1. MgInAlS₄ [I-4]: r²SCAN+D4 mean clamped-ion dielectric constant 4.505, long-wavelength refractive index n∞ averaged over polarisation directions 2.122, double refraction (ne − no) 0.025
2. Al3BSbAs3 [Amm2]: DFT-PBEsol (remark: doubtful) mean clamped-ion dielectric constant 11.15, long-wavelength refractive index n∞ averaged over polarisation directions 3.339
3. YAgS₂ [C2/m]: DFT-PBEsol mean clamped-ion dielectric constant 7.344, long-wavelength refractive index n∞ averaged over polarisation directions 2.710
4. Y₃TaSe₇ [Cmcm]: r²SCAN+D3(BJ) (remark: doubtful) mean clamped-ion dielectric constant 11.19, long-wavelength refractive index n∞ averaged over polarisation directions 3.345
5. AgAlSnTe₂S₂ [C2]: DFT-r2SCAN mean clamped-ion dielectric constant 7.385, long-wavelength refractive index n∞ averaged over polarisation directions 2.717
6. FrTl₂NbS₄ [I-42m]: DFT-PBEsol mean clamped-ion dielectric constant 5.832, long-wavelength refractive index n∞ averaged over polarisation directions 2.415, double refraction (ne − no) -0.389
7. PbSiS₄ [I-4]: DFT-PBEsol (remark: doubtful) mean clamped-ion dielectric constant 8.368, lattice contribution to the c-axis thermal conductivity at 300 K 2.785 W/(m K), long-wavelength refractive index n∞ averaged over polarisation directions 2.893
8. Ag2ZnO2 [Ibam]: DFT-r2SCAN (remark: doubtful) mean clamped-ion dielectric constant 5.096, long-wavelength refractive index n∞ averaged over polarisation directions 2.257
9. ThNF [R-3m]: DFT-r2SCAN mean clamped-ion dielectric constant 4.916, long-wavelength refractive index n∞ averaged over polarisation directions 2.217, double refraction (ne − no) -0.269
10. Ba₂BeN₂ [I4/mmm], under uniaxial strain of +1.5% in the [100] direction: DFT-PBEsol (remark: doubtful) mean clamped-ion dielectric constant 6.729, long-wavelength refractive index n∞ averaged over polarisation directions 2.594
11. In₂S₂Te [Cc]: DFT-PBEsol (remark: doubtful) mean clamped-ion dielectric constant 7.474, long-wavelength refractive index n∞ averaged over polarisation directions 2.734
12. K₄H₄TeS₃ [P1]: DFT-PBEsol (remark: doubtful) mean clamped-ion dielectric constant 4.088, long-wavelength refractive index n∞ averaged over polarisation directions 2.022
13. Ba5PbSr2Ta4O18 [P-6]: DFT-PBEsol mean clamped-ion dielectric constant 4.266, long-wavelength refractive index n∞ averaged over polarisation directions 2.065, double refraction (ne − no) -0.165
14. Y4SeS5 [Cm]: r²SCAN+D3(BJ) mean clamped-ion dielectric constant 5.561, long-wavelength refractive index n∞ averaged over polarisation directions 2.358
15. Al₅PAsSb₃ [Imm2]: DFT-PBEsol (remark: doubtful) mean clamped-ion dielectric constant 10.98, κl,avg (300 K) 19.39 W/(m K), Tr(κL)/3 at 300 K with zero isotopic mass variance 19.58 W/(m K), long-wavelength refractive index n∞ averaged over polarisation directions 3.314
16. Cs₃RbAu₂AsP [Pm]: DFT-PBEsol (remark: doubtful) mean clamped-ion dielectric constant 7.390, long-wavelength refractive index n∞ averaged over polarisation directions 2.718
17. Mg2Cd2SeTe3 [Amm2]: DFT-PBEsol (remark: doubtful) mean clamped-ion dielectric constant 6.822, κl,avg (300 K) 4.177 W/(m K), Tr(κL)/3 at 300 K with zero isotopic mass variance 4.259 W/(m K), long-wavelength refractive index n∞ averaged over polarisation directions 2.612
18. Li₂TeSeO₆F₂ [Cm]: r²SCAN+D4 mean clamped-ion dielectric constant 2.506, long-wavelength refractive index n∞ averaged over polarisation directions 1.583
19. Be₂CdZn₃Te₆ [P3m1], shear strain of +1.5% between the [1-100] and [11-20] directions: DFT-PBEsol (remark: doubtful) mean clamped-ion dielectric constant 8.517, long-wavelength refractive index n∞ averaged over polarisation directions 2.918
20. BaNbSbO₆ [Cm]: DFT-PBEsol mean clamped-ion dielectric constant 4.030, long-wavelength refractive index n∞ averaged over polarisation directions 2.007
21. NaAgGa₂S₄ [I-42m]: r²SCAN+D3(BJ) mean clamped-ion dielectric constant 5.135, long-wavelength refractive index n∞ averaged over polarisation directions 2.266
22. Li₂LaBiS₄ [P2/m]: DFT-PBEsol mean clamped-ion dielectric constant 7.819, long-wavelength refractive index n∞ averaged over polarisation directions 2.796
23. Mg2HgO3 [P42/mmc]: DFT-PBEsol (remark: doubtful) mean clamped-ion dielectric constant 4.797, long-wavelength refractive index n∞ averaged over polarisation directions 2.190
24. FrGaO2 [I-42d], -3.6% biaxial strain in the (001) plane: r²SCAN+D3(BJ)-ATM mean clamped-ion dielectric constant 3.539, long-wavelength refractive index n∞ averaged over polarisation directions 1.881, double refraction (ne − no) 0.003